ZrCl₄/TiC(100), clean surface, molecular adsorption, coverage 0.82 nm⁻² / r2SCAN+rVV10 / shortest bond from adsorbate Cl to surface Ti 2.64 Å / shortest bond from adsorbate Zr to surface C 2.11 Å / largest Δr(Zr–Cl) upon adsorption 0.133 Å